Computed values

When tetragonal K5In4Br9 (I4/mmm) is calculated with r2SCAN+rVV10, the density is 3.63 g/cm^3, the decomposition energy (negative if stable) is 30 meV per atom and the cohesive energy is 2.98 eV atom⁻¹.

When cubic Sc6Nb21C26 (Fm-3m) is calculated with r2SCAN, the density is 6.83 g/cm^3, the decomposition energy (negative if stable) is 16 meV per atom, the cohesive energy is 7.45 eV atom⁻¹ and the Fermi-level density of states is 0.32 per eV per atom.

When rhombohedral CuAsF6 (R-3) (no spin) is calculated with r2SCAN, the density is 4.05 g/cm^3, the cohesive energy is 3.48 eV atom⁻¹ and the Fermi-level density of states is 0.266 per eV per atom.

We ran r2SCAN on SrSi4O9 (P321) and found that its density is 3.63 g/cm^3, its decomposition energy (negative if stable) is 49 meV per atom and its cohesive energy is 6.32 eV atom⁻¹.